Computed values

Hf2Zr2MoC5 [R3m] was studied in r²SCAN+SOC, where its density of electronic states g(E) within roughly 0.4 eV on either side of the Fermi level equals 0.216 states/eV per atom.
Mg substituting for In in Hf2Pd3In [P-3m1] (1 in 6) was studied in HSE06 hybrid DFT, where its density of electronic states g(E) within roughly 0.4 eV on either side of the Fermi level equals 0.469 states/eV per atom.
Within GGA-PBEsol, a Nb-for-Zr substitution (NbZr) (13-fold site) in tetragonal Zr3AgZn2 [No. 123] (site fraction 1/12) is found to have a density of electronic states g(E) within roughly 0.4 eV on either side of the Fermi level of 0.898 states/eV per atom.
monoclinic AlGa2PAs2 [No. 12] was studied in DFT-LDA, where its density of electronic states g(E) within roughly 0.4 eV on either side of the Fermi level equals 0.463 states/eV per atom.